{"compound": "SrCaF4", "space_group": "P4/mmm", "method": "DFT (PBEsol)", "a-axis lattice constant [Å]": 3.950, "cell parameter along the c axis [Å]": 5.624, "mass per unit volume [g/cm3]": 3.855, "average nearest-neighbor distance [Å]": 2.399}
{"compound": "orthorhombic Pb7SnS4Se4", "space_group": "Cmmm", "system": "-1% biaxial strain in the (100) plane", "method": "DFT (PBEsol)", "a-axis lattice constant [Å]": 8.519, "unit-cell edge length b [Å]": 16.72, "cell parameter along the c axis [Å]": 5.950, "mass per unit volume [g/cm3]": 7.888, "average nearest-neighbor distance [Å]": 2.961, "shortest Pb–X distance (X in the first shell) [Å]": 2.975}
{"compound": "rhombohedral Zr2CN", "space_group": "R-3m", "system": "-2.25% uniaxial strain along [11-20]", "method": "DFT (PBEsol)", "a-axis lattice constant [Å]": 3.257, "cell parameter along the c axis [Å]": 16.09, "mass per unit volume [g/cm3]": 7.126, "average nearest-neighbor distance [Å]": 2.288, "shortest Zr–X distance (X in the first shell) [Å]": 2.286, "maximum first-shell Zr–neighbour separation r_max [Å]": 2.325}
{"compound": "rutile titanium dioxide", "system": "+1% uniaxial strain along [001]", "method": "DFT (PBE)", "a-axis lattice constant [Å]": 4.631, "cell parameter along the c axis [Å]": 2.997, "mass per unit volume [g/cm3]": 4.127, "average nearest-neighbor distance [Å]": 1.968, "shortest Ti–X distance (X in the first shell) [Å]": 1.968, "maximum first-shell Ti–neighbour separation r_max [Å]": 1.998, "experiment": "unstrained TiO2 (rutile, P42/mnm): a = 4.593, c = 2.961 Å, density 4.25 g/cm³ (synthetic)"}